Calculated properties

ordered Ge0.25Si0.75 (P3m1), at a pressure of 8 GPa
functional: PET-MAD-S 1.6 (machine-learned potential)
directionally averaged lattice thermal conductivity κL at 300 K: 91.42 W/m-K
κ_lat ⊥ c at 300 K: 100.5 W/m-K
lattice thermal conductivity parallel to c (300 K): 73.32 W/m-K
isotopically pure lattice thermal conductivity κ_pure at 300 K, averaged over x, y and z: 104.5 W/m-K
experimental value: Ge0.25Si0.75 (alloy, amorphous): thermal conductivity 0.76 W/(m K) (298 K, cross-plane, sputtered film), thermal conductivity 0.76 W/(m K) (298 K, sputtered film, out-of-plane)

zinc-blende BP (F-43m), +3% [001]/[110] shear strain
functional: PET-OMat-S (machine-learned potential)
directionally averaged lattice thermal conductivity κL at 300 K: 414.4 W/m-K
isotopically pure lattice thermal conductivity κ_pure at 300 K, averaged over x, y and z: 463.8 W/m-K
experimental value: unstrained BP (cubic, F-43m): thermal conductivity 500 W/(m K) (298 K)

Mg1 Se2 Te1 Zn2 (Cmc21)
functional: PET-OMat-S (machine-learned potential)
directionally averaged lattice thermal conductivity κL at 300 K: 7.641 W/m-K
isotopically pure lattice thermal conductivity κ_pure at 300 K, averaged over x, y and z: 7.911 W/m-K

CuAgAl2O4 (P-3m1), 2 + 2 superlattice
functional: r2SCAN meta-GGA
directionally averaged lattice thermal conductivity κL at 300 K: 37.81 W/m-K
κ_lat ⊥ c at 300 K: 43.79 W/m-K
lattice thermal conductivity parallel to c (300 K): 25.85 W/m-K
isotopically pure lattice thermal conductivity κ_pure at 300 K, averaged over x, y and z: 38.27 W/m-K

O2 Se1 Y2 (P-3m1)
functional: PET-OMAD-S (machine-learned potential)
directionally averaged lattice thermal conductivity κL at 300 K: 14.31 W/m-K
κ_lat ⊥ c at 300 K: 14.98 W/m-K
lattice thermal conductivity parallel to c (300 K): 12.96 W/m-K
isotopically pure lattice thermal conductivity κ_pure at 300 K, averaged over x, y and z: 14.85 W/m-K

ordered Mg0.5Zn0.5Se (I-42d)
functional: r2SCAN meta-GGA
directionally averaged lattice thermal conductivity κL at 300 K: 12.89 W/m-K
κ_lat ⊥ c at 300 K: 12.61 W/m-K
lattice thermal conductivity parallel to c (300 K): 13.46 W/m-K
isotopically pure lattice thermal conductivity κ_pure at 300 K, averaged over x, y and z: 13.52 W/m-K

Mg1 Pb1 Se1 Te1 (R3m)
functional: PET-MAD-S 1.6 (machine-learned potential)
remark: doubtful
directionally averaged lattice thermal conductivity κL at 300 K: 1.094 W/m-K
κ_lat ⊥ c at 300 K: 1.087 W/m-K
lattice thermal conductivity parallel to c (300 K): 1.107 W/m-K
isotopically pure lattice thermal conductivity κ_pure at 300 K, averaged over x, y and z: 1.097 W/m-K

Cd3 S1 Se2 (Cmc21)
functional: r2SCAN meta-GGA
directionally averaged lattice thermal conductivity κL at 300 K: 7.196 W/m-K
isotopically pure lattice thermal conductivity κ_pure at 300 K, averaged over x, y and z: 7.367 W/m-K